Compound  System  Functional  Remark  ΔE of ligand uptake [eV]
fluorinated In2O3(111) surface of the bixbyite phase at a F coverage of 3.4 nm⁻²  reaction In* + F* + CH4(g) → In(CH3)* + HF(g) at a top In atom (originally bonded to 3 O and 3 F), periodic surface cell, 1.78 nm² in area  ωB97M-V//r²SCAN+rVV10  not checked against measurements; a state may be metastable  1.98
chlorinated monoclinic HfO2(-111), with 9.2 Cl per nm²  reaction Hf(NH3)* + NH3(g) → Hf(NH3)2* at a top Hf atom (originally bonded to 4 O and 3 Cl), 1.31 nm² cell  HSE06-D3(BJ)//r²SCAN+rVV10  not checked against measurements; includes the strain of a crowded layer; may include a rearrangement of the surface  -0.87
(110) MgF2  reaction Mg* + F* + SiI4(g) → MgI* + SiFI3(g) at a top Mg atom (originally bonded to 5 F), periodic surface cell, 1.58 nm² in area  r²SCAN+rVV10  not checked against measurements  -0.02
(100) face of β-ZrF4  reaction ZrI* + F* + HI(g) → ZrI2* + HF(g) at a top Zr atom (originally bonded to 6 F), periodic surface cell, 1.54 nm² in area  rev-vdW-DF2//r²SCAN+rVV10  not checked against measurements  0.54
AgCl(100)  reaction Ag* + SMe2(g) → Ag(SMe2)* at a top Ag atom (originally bonded to 4 Cl), 1.81 nm² cell  r²SCAN+rVV10  not checked against measurements; the whole slab distorted, so it may not be the real surface  -0.94
clean β-Ga2O3(010) surface  reaction Ga(OCH3)* + CH3OH(g) → Ga(OCH3)2* + H* (on O) at a top Ga atom (originally bonded to 3 O), periodic surface cell, 1.37 nm² in area  RPBE//r²SCAN+rVV10  not checked against measurements; the surface is metastable, as it has a lower form  -1.57
(001) SnF4  reaction Sn* + F* + H2(g) → SnH* + HF(g) at a top Sn atom (originally bonded to 6 F), periodic surface cell, 1.65 nm² in area  ωB97M-V//r²SCAN+rVV10  not checked against measurements; a state may be metastable  0.02
Ir(111) (one adatom)  reaction IrCl2(PMe3)* + PMe3(g) → IrCl2(PMe3)2* at the added Ir atom (originally bonded to 3 Ir), periodic surface cell, 1.59 nm² in area  rev-vdW-DF2//r²SCAN+rVV10  not checked against measurements; a state may be metastable  -2.03
clean α-Al2O3(0001)  reaction AlCl3* + PMe3(g) → AlCl3(PMe3)* at a top Al atom (originally bonded to 3 O), periodic surface cell, 1.37 nm² in area  ωB97M-V//r²SCAN+rVV10  not checked against measurements; a state may be metastable  1.12
CaF2(111)  reaction Ca* + F* + SiBr4(g) → CaBr* + SiFBr3(g) at a top Ca atom (originally bonded to 7 F), 1.52 nm² cell  RPBE//r²SCAN+rVV10  not checked against measurements  -0.46
β-ZrF4(100)  reaction Zr* + F* + CF3COOH(g) → Zr(CF3COO)* + HF(g) at a top Zr atom (originally bonded to 6 F), 1.54 nm² cell  r²SCAN+rVV10  not checked against measurements  -0.41
(001) CuCl2  reaction Cu(N2H4)* + N2H4(g) → Cu(N2H4)2* at a top Cu atom (originally bonded to 4 Cl), periodic surface cell, 1.67 nm² in area  RPBE//r²SCAN+rVV10  not checked against measurements; a lower magnetic state may exist; a state may be metastable; its electronic state is in doubt  -0.84
fluorinated ZnO(10-10) in the wurtzite structure, 11.9×10¹⁴ F/cm²  reaction Zn* + CH3CN(g) → Zn(CH3CN)* at a top Zn atom (originally bonded to 4 F and 1 O), periodic surface cell, 1.34 nm² in area  rev-vdW-DF2//r²SCAN+rVV10  not checked against measurements; the surface is metastable, as it has a lower form  -0.79
anatase TiO2(101) fluorinated to 10.3 F per nm²  reaction Ti* + F* + Hacac(g) → Ti(acac)* + HF(g) at a top Ti atom (originally bonded to 4 O and 2 F), periodic surface cell, 1.16 nm² in area  RPBE//r²SCAN+rVV10  not checked against measurements  0.82
fluorinated monoclinic ZrO2(-111) surface at a F coverage of 18.0 nm⁻²  reaction Zr(C2H5)* + F* + Zn(C2H5)2(g) → Zr(C2H5)2* + ZnF(C2H5)(g) at a top Zr atom (originally bonded to already come out onto the surface, 6.4 Å from its site, and has 6 F), rebuilt surface geometry, in-plane cell area 1.33 nm²  RPBE//r²SCAN+rVV10  not checked against measurements; includes a rearrangement of the surface; the surface has many rebuilt forms, and lower ones may exist; the surface is metastable, as it has a lower form  0.38
unpassivated CoO(100) surface  reaction Co* + Hhfac(g) → Co(hfac)* + H* (on O) at a top Co atom (originally bonded to 5 O), periodic surface cell, 1.42 nm² in area  HSE06-D3(BJ)//r²SCAN+rVV10  not checked against measurements  -1.76
(01-12) InF3  reaction In(HCOO)2* + F* + HCOOH(g) → In(HCOO)3* + HF(g) at a top In atom (originally bonded to 6 F), periodic surface cell, 1.17 nm² in area  r²SCAN+rVV10  not checked against measurements; a state may be metastable  0.10
(010) YF3  reaction Y(CH3)* + F* + CH4(g) → Y(CH3)2* + HF(g) at a top Y atom (originally bonded to 8 F), periodic surface cell, 1.66 nm² in area  HSE06-D3(BJ)//r²SCAN+rVV10  not checked against measurements  2.86
(0001) LaF3  reaction La* + F* + SiBr4(g) → LaBr* + SiFBr3(g) at a top La atom (originally bonded to 9 F), periodic surface cell, 1.33 nm² in area  rev-vdW-DF2//r²SCAN+rVV10  not checked against measurements  -0.62
α-AlF3(01-12) carrying one AlF3 adspecies  reaction Al(PMe3)* + PMe3(g) → Al(PMe3)2* at the added Al atom (originally bonded to 5 F), periodic surface cell, 1.92 nm² in area  HSE06-D3(BJ)//r²SCAN+rVV10  not checked against measurements; a state may be metastable  -1.54
(110) ZnF2  reaction Zn* + F* + Al(CH3)3(g) → Zn(CH3)* + AlF(CH3)2(g) at a top Zn atom (originally bonded to 5 F), periodic surface cell, 1.65 nm² in area  rev-vdW-DF2//r²SCAN+rVV10  not checked against measurements  -0.37
GaF3(01-12) with a single GaF3 unit added  reaction Ga(hfac)2* + F* + Hhfac(g) → Ga(hfac)3* + HF(g) at the added Ga atom (originally bonded to 6 F), periodic surface cell, 2.01 nm² in area  ωB97M-V//r²SCAN+rVV10  not checked against measurements; a state may be metastable  0.05
HfOF2 in the amorphous phase  reaction HfCl3* + F* + SiCl4(g) → HfCl4* + SiFCl3(g) at a top Hf atom (originally bonded to 6 F), periodic surface cell, 1.39 nm² in area  HSE06-D3(BJ)//r²SCAN+rVV10  not checked against measurements; a state may be metastable; one site of one small amorphous model  0.02
HfF4 in the amorphous phase  reaction Hf(NH3)* + NH3(g) → Hf(NH3)2* at a top Hf atom (originally bonded to 6 F), periodic surface cell, 1.39 nm² in area  HSE06-D3(BJ)//r²SCAN+rVV10  not checked against measurements; one site of one small amorphous model  -1.08